Calculated properties

## a-HfO2/a-In3GaZn2O8 stack, O atom (bonded to 3 Hf at 2.12 to 2.34 Å; 3.5 Å from the defect's centre; 2.1 Å into the amorphous HfO2 from the interface) at an O vacancy (charge +2; 4.4 Å into the amorphous HfO2 from the interface) in a stack
r²SCAN ΔSCF on HSE06 geometries results
remark: atoms' shifts narrowly missed their lab check; one small model of the interface; includes a wider rearrangement of the stack; atoms move off their sites; the defect has rebonded away from its first site
O 1s BE shift (reference: mean peak position inside the amorphous HfO2, defect absent): 0.32 eV

## amorphous InGaZnO4 quenched at 3 K/ps, random atom, defect-free
LAK ΔSCF on r²SCAN geometries results
remark: not checked against measurements; a learned potential made the glass
O 1s ⟨ΔEb⟩ over the 5 sites with bonds to 2 In, 1 Ga and 1 Zn (zero at the mean O binding energy of the film without defects): -0.12 eV
ΔBE(O 1s) vs. the defect-free film's O mean, avg. of the 3 sites bonded to 2 In + 2 Zn: -0.43 eV
ΔBE(O 1s) vs. the defect-free film's O mean, avg. of the 3 sites bonded to 3 In + 1 Zn: -0.21 eV

## ZnO(10-10) (wurtzite), fluorinated, 11.9 F per square nanometre, O atom (bonded to Ru; one of 3 alike) of intact adsorbed RuO4, θ = 0.75 nm⁻²
PBEsol ΔSCF on r²SCAN+rVV10 geometries results
remark: not checked against measurements; the surface is metastable, as it has a lower form; less sure, as electrons probably drifted into a level that the hole pulls down
O 1s core-electron binding energy shift (ΔCEBE) relative to O bound to Ru in an isolated RuO4 molecule: -1.41 eV

## amorphous Al2O3 on amorphous InGaZn4O7, O atom (bonded to 3 Zn at 1.84 to 2.28 Å and 1 In at 2.20 Å; 2.6 Å from the defect's centre; 2.8 Å into the amorphous InGaZn4O7 from the interface) at an O vacancy (charge +2; 2.2 Å into the amorphous InGaZn4O7 from the interface) in a stack
r²SCAN ΔSCF on HSE06 geometries results
remark: atoms' shifts narrowly missed their lab check; one small model of the interface
O 1s BE shift (reference: mean peak position inside the amorphous InGaZn4O7, defect absent): 0.68 eV

## a-HfO2/1L-WS2 heterostructure, O atom (bonded to 3 Hf at 2.00 to 2.30 Å; 3.5 Å from the defect's centre; 6.7 Å into the amorphous HfO2 from the interface) at an O vacancy (charge +2; 6.2 Å into the amorphous HfO2 from the interface) in a stack
r²SCAN ΔSCF on HSE06+D3(BJ) geometries results
remark: atoms' shifts narrowly missed their lab check; one small model of the interface; includes a wider rearrangement of the stack
EB(O 1s, with defect) − EB(O 1s, same atom without defect): 0.89 eV

## a-In-Zn-O (cation ratio In:Zn = 1:3), O atom (neighbours Zn at 1.90 Å (which has 3 O), Zn at 1.95 Å (4 O), Zn at 2.02 Å (4 O), Zn at 2.16 Å (5 O); 2.62 Å from the defect) at an O vacancy holding one H (charge -1; as H on metal; the missing O was bonded to 2 In and 1 Zn; nearest metals Zn at 1.9 Å, In at 2.1 Å, In at 2.2 Å, Zn at 2.6 Å and Zn at 2.9 Å)
HSE06 ΔSCF on r²SCAN geometries results
remark: not checked against measurements; a learned potential made the glass; it may ionize in a larger cell; metals trap two of the electrons, and in HSE06 such forms are almost never as stable as charge +1; without the cell's charged background, about 0.2 eV higher per unit of positive charge
EB(O 1s) − ⟨EB(O 1s, defect-free film)⟩: 0.06 eV

## amorphous In-Zn oxide (In:Zn = 1:2), O atom (neighbours Zn at 1.95 Å (which has 4 O), Zn at 2.03 Å (4 O), Zn at 2.06 Å (4 O), In at 2.18 Å (6 O)), defect-free, quenched sample 6
r²SCAN ΔSCF results
remark: not checked against measurements; a learned potential made the glass
EB(O 1s) − ⟨EB(O 1s, defect-free film)⟩: 0.30 eV

## bare MgO(100), O atom (bonded to C, and to Mg of the surface; one of 2 alike) of intact adsorbed CoCp(CO)2, coverage 0.71 per nm²
PBEsol ΔSCF on r²SCAN+rVV10 geometries results
remark: not checked against measurements; less sure, as electrons probably drifted into a level that the hole pulls down
core-level O 1s binding-energy shift (relative to O bonded to C in gaseous CoCp(CO)2): -0.40 eV

## Si0.5Ge0.5(100) surface with OH bound to the Si atom and H to the Ge atom of each dimer, on alternating sides of the row, O atom (in C5H13AlO; bonded to C and Al, and to Si of the surface) of reacted AlMe2(OiPr) (turned into C5H14AlO2 (with OH from the slab, on Si)), θ = 0.82 nm⁻²
r²SCAN ΔSCF on r²SCAN+rVV10 geometries results
remark: not checked against measurements; one random arrangement of the alloy; other products may be lower
BE(O 1s) − BE(O 1s of O bonded to C and Al in AlMe2(OiPr) gas): 0.19 eV
initial-state part of the O 1s shift (relative to O bonded to C and Al in gaseous AlMe2(OiPr)): 2.23 eV
final-state (screening) part of the O 1s shift (relative to O bonded to C and Al in gaseous AlMe2(OiPr)): -2.04 eV

## amorphous oxide with a metal composition of In:Ga:Zn = 1:3:2, hydroxyl's O at interstitial H (charge +1)
LAK ΔSCF on r²SCAN geometries results
remark: a learned potential made the glass; without the cell's charged background, about 0.2 eV higher per unit of positive charge; some sites include a lasting rearrangement of the glass
ΔBE(O 1s) vs. the defect-free film's O mean, avg. of the 6 sites bonded to 1 In + 1 Ga: 1.52 eV
O 1s ⟨ΔEb⟩ over the 4 sites with bonds to 1 In, 1 Ga and 1 Zn (zero at the mean O binding energy of the film without defects): 1.72 eV
ΔBE(O 1s) vs. the defect-free film's O mean, avg. of the 3 sites bonded to 1 In + 1 Zn: 0.99 eV
ΔBE(O 1s) vs. the defect-free film's O mean, avg. of the 5 sites bonded to 1 In + 2 Zn: 1.51 eV

## SiO2 on InGaZnO4 (both amorphous, model 2), O atom (bonded to 1 H at 0.97 Å, 1 Ga at 1.99 Å, 1 Zn at 2.17 Å and 1 In at 2.20 Å; bonded to the added H; 3.2 Å into the amorphous InGaZnO4 from the interface) at Cu on Ga's site with added H (charge 0; spin moment 1 μB; 3.6 Å into the amorphous InGaZnO4 from the interface) in a stack
HSE06 ΔSCF results
remark: atoms' shifts narrowly missed their lab check; one small model of the interface; the mean of any spin-split line; a lower structure may be missing
O 1s BE shift (reference: mean peak position inside the amorphous InGaZnO4, defect absent): 1.85 eV

## a-Al2O3 on (-201)-oriented β-Ga2O3, O atom (bonded to 1 H at 0.99 Å and 2 Al at 1.79 to 1.83 Å; bonded to the added H; 3.7 Å into the amorphous Al2O3 from the interface) at interstitial H (charge +1; 4.5 Å into the amorphous Al2O3 from the interface) in a stack
PBEsol ΔSCF on HSE06 geometries results
remark: atoms' shifts narrowly missed their lab check; one small model of the interface; the glass has partly ordered; includes a wider rearrangement of the stack
EB(O 1s, with defect) − EB(O 1s, same atom without defect): 1.31 eV
ΔEB^initial(O 1s) vs. the same atom without the defect: 0.97 eV
contribution of final-state screening to the oxygen 1s XPS shift compared with the same atom without the defect: 0.34 eV

## amorphous oxide with a metal composition of In:Ga:Zn = 1:1:2, O atom (of those within 4 Å) whose 1s level changes most at an O vacancy holding one H (charge -1; with two electrons trapped on metals)
HSE06 ΔSCF on r²SCAN geometries results
remark: not checked against measurements; a learned potential made the glass; without the cell's charged background, about 0.2 eV higher per unit of positive charge; most sites may ionize in a larger cell; some sites include a lasting rearrangement of the glass; most sites are probably less stable than at charge +1
ΔBE(O 1s) vs. the defect-free film's O mean, avg. of the 3 sites bonded to 1 In + 3 Zn: -0.44 eV
average O 1s binding energy shift of the 4 O atoms coordinated by 3 Zn, with respect to the O average in the defect-free film: -1.16 eV

## slab of GaN with SiO2-covered polar faces, O atom (bonded to 1 Si at 1.54 Å and 1 Ga at 1.85 Å with an angle of 155°; 2.6 Å from the defect's centre; 1.0 Å into the amorphous SiO2 from the interface at the Ga face (0001) of GaN) at an O vacancy (charge +2; 0.7 Å into the amorphous SiO2 from the interface at the Ga face (0001) of GaN) in a stack
r²SCAN ΔSCF on HSE06 geometries results
remark: atoms' shifts narrowly missed their lab check; one small model of the interface
EB(O 1s, with defect) − EB(O 1s, same atom without defect): 2.30 eV

## a-In-Ga-O (cation ratio In:Ga = 1:1), O atom (neighbours Ga at 1.89 Å (which has 5 O), Ga at 2.00 Å (5 O), In at 2.18 Å (7 O), In at 2.29 Å (6 O)), undefected host, quenched structure no. 8
HSE06 ΔSCF on r²SCAN geometries results
remark: not checked against measurements; a learned potential made the glass
EB(O 1s) − ⟨EB(O 1s, defect-free film)⟩: -0.13 eV

## a-In-Ga-O (cation ratio In:Ga = 1:5), O atom (neighbours Ga at 1.78 Å (which has 4 O), Ga at 1.86 Å (5 O); 2.41 Å from the defect) at an O vacancy (charge +2; the missing O was bonded to 3 Ga; nearest metals Ga at 1.9 Å, Ga at 2.2 Å, Ga at 2.8 Å, Ga at 3.0 Å and Ga at 3.3 Å)
LAK ΔSCF on r²SCAN geometries results
remark: not checked against measurements; a learned potential made the glass; includes a lasting rearrangement of the glass; without the cell's charged background, about 0.2 eV higher per unit of positive charge
EB(O 1s) − ⟨EB(O 1s, defect-free film)⟩: -1.08 eV

## amorphous oxide with a metal composition of In:Ga:Zn = 2:1:1, O atom (neighbours Ga at 1.88 Å (which has 4 O), Zn at 1.98 Å (4 O), Zn at 2.15 Å (5 O), In at 2.23 Å (6 O)), undefected host, quenched structure no. 8
LAK ΔSCF on r²SCAN geometries results
remark: not checked against measurements; a learned potential made the glass
EB(O 1s) − ⟨EB(O 1s, defect-free film)⟩: -0.30 eV

## hydroxyl-terminated hexagonal La2O3(0001) with a surface OH density of 10.0 nm⁻², surface O atom (bonded to H and 3 La, and to Hf of the adsorbate; donating an H bond to N; 0.2 Å below the adsorbate-free surface's top heavy atom) beside the adsorbed product of the step O-Hf(NEtMe)3* + H2O → O-Hf(NEtMe)2(OH)* + HNEtMe (earlier: Hf(NEtMe)4 binds at O-H and loses NEtMe as HNEtMe), θ = 0.83 nm⁻²
PBEsol ΔSCF on r²SCAN+rVV10 geometries results
remark: its lab check passed, but had no case like this; one of several forms of this termination; the surface is metastable, as it has a lower form; the substrate's O line converged slowly; the product may have lower forms; a little less sure, as it converged slowly
O 1s relative binding energy (substrate line set to zero): 1.57 eV

## a-Al2O3/a-InGaZnO4 stack, O atom (bonded to 3 Al at 1.82 to 2.13 Å and 1 In at 2.13 Å; bonded to the added In; 4.0 Å into the amorphous Al2O3 from the interface) at In on Al's site (charge 0; 5.1 Å into the amorphous Al2O3 from the interface) in a stack
HSE06 ΔSCF results
remark: atoms' shifts narrowly missed their lab check; one small model of the interface
O 1s BE shift (reference: mean peak position inside the amorphous Al2O3, defect absent): 0.62 eV

## amorphous oxide with a metal composition of In:Ga:Zn = 1:3:6, O atom (neighbours Zn at 2.04 Å (which has 4 O), Ga at 2.07 Å (5 O), In at 2.17 Å (5 O), In at 2.24 Å (6 O)), undefected host, quenched structure no. 6
r²SCAN ΔSCF results
remark: not checked against measurements; a learned potential made the glass
EB(O 1s) − ⟨EB(O 1s, defect-free film)⟩: -0.28 eV

## amorphous Ga-Zn oxide (Ga:Zn = 1:2), O atom (neighbours Ga at 1.89 Å (which has 5 O), Ga at 1.93 Å (5 O), Zn at 1.95 Å (4 O), Zn at 2.38 Å (4 O); 3.98 Å from the defect) at an O vacancy holding two H (charge 0; as two H on metals; the missing O was bonded to 2 Ga and 1 Zn; nearest metals Zn at 1.7 Å, Ga at 2.3 Å, Ga at 2.3 Å, Zn at 3.4 Å and Ga at 3.4 Å)
HSE06 ΔSCF on r²SCAN geometries results
remark: not checked against measurements; a learned potential made the glass
EB(O 1s) − ⟨EB(O 1s, defect-free film)⟩: 0.16 eV

## amorphous Al2O3 on amorphous InGa3Zn2O8, O atom (bonded to 2 Al at 1.78 to 1.89 Å and 1 Ga at 1.90 Å; 1.4 Å into the amorphous Al2O3 from the interface) in a stack
HSE06 ΔSCF results
remark: atoms' shifts narrowly missed their lab check; one small model of the interface
O 1s CLS vs. mean BE inside a-Al2O3: 0.45 eV

## amorphous oxide with a metal composition of In:Ga:Zn = 3:2:1, O atom (neighbours Ga at 1.86 Å (which has 5 O), Zn at 1.88 Å (3 O), In at 2.05 Å (5 O); 3.65 Å from the defect) at an O vacancy holding one H (charge +1; as H on metal; the missing O was bonded to 1 Ga and 3 Zn; nearest metals Ga at 1.8 Å, Zn at 2.1 Å, Zn at 2.4 Å, Zn at 2.5 Å and In at 3.2 Å)
r²SCAN ΔSCF results
remark: not checked against measurements; a learned potential made the glass; without the cell's charged background, about 0.2 eV higher per unit of positive charge
EB(O 1s) − ⟨EB(O 1s, defect-free film)⟩: 0.47 eV

## Si(100)-(2×1), with one H on each dimer atom, O atom (in C5H12CuNO; bonded to C and Cu) of the adsorbed product of the step Si-H* + Cu(dmap)2 → Si-Cu(dmap)* + Hdmap (dmap = 1-dimethylamino-2-propoxo), coverage 0.85 per nm²
HSE06 ΔSCF on r²SCAN+rVV10 geometries results
remark: not checked against measurements; the product may have lower forms
O 1s binding energy shift relative to O bonded to 2 H in gas-phase H2O: -5.88 eV